DFT results

formula & symmetry & functional & remark & average volume per atom [A^3/atom] \\
\hline
In₂PBi & I4̄2d & HISS & doubtful: the k-mesh, or the interpolation on it, may be too coarse & 30 \\